Calculated properties

formula	functional	h_Nb above the clean-surface top atomic plane [Å]	off-site relaxation distance of niobium [Å]	shortest Nb–N distance [Å]	shortest Nb–Ti distance [Å]	Bader charge of the niobium atom [e]	maximum displacement of the host atoms [Å]
Nb in place of one Ti atom 0.2 Å below the TiN(100) surface	rev-vdW-DF2	-0.16	0.01	2.02	2.94	1.82	0.05